H-terminated GaN(0001), neutral C atom on N's site, H adatoms at 0.75 per surface atom, 1.05 nm² cell by HSE06-D3(BJ)//r²SCAN+rVV10 (remark: r2SCAN+rVV10 missed its lab check; the polar slab has an unscreened field) -> segregation energy from the sixth atomic layer to the second atomic layer (negative if favourable) -0.37 eV, segregation energy from the sixth atomic layer to the fourth atomic layer (negative if favourable) -0.11 eV
hydrogen-passivated silicon (110) surface, neutral Te atom on Si's site, surface cell area 1.25 nm² by HSE06-D3(BJ)//r²SCAN+rVV10 (remark: r2SCAN+rVV10 missed its lab check; includes a rearrangement of the surface) -> segregation energy from the sixth atomic layer to the second atomic layer (negative if favourable) -0.20 eV
clean GaN(10-10), strained by −3.0% in its plane, neutral O atom on N's site, 1.24 nm² cell by rev-vdW-DF2//r²SCAN+rVV10 (remark: r2SCAN+rVV10 missed its lab check; includes a rearrangement of the surface; the reference has a trapped carrier, so it depends on that one's depth) -> segregation energy from the sixth atomic layer to the second atomic layer (negative if favourable) -0.52 eV
clean GaN(0001) 2x2, Ga adatom model, neutral P atom on N's site, surface cell area 1.05 nm² by RPBE//r²SCAN+rVV10 (remark: r2SCAN+rVV10 missed its lab check) -> segregation energy from the sixth atomic layer to the second atomic layer (negative if favourable) -1.15 eV